DFT results

Q: What does DFT (r2SCAN) give for wurtzite AlN co-doped with Ca (4.17% of cation sites) and Zr (4.17% of cation sites) (stress-free, Al₄₄Ca₂Zr₂N₄₈ SQS supercell, one configuration) (remark: the same calculation in r2SCAN+rVV10 missed its lab check)?
A: The squared thickness-mode coupling factor k_t² is 8.6 %.